Computed values

DFT (PBEsol) predicts that YGaSb₂ (C222₁, No. 20) has an atomic volume of 24.6 Å^3/atom.
DFT (PBEsol) predicts that β-trigermanium tetranitride (P6₃/m, No. 176) (starting from the P63 structure) has an atomic volume of 12.4 Å^3/atom.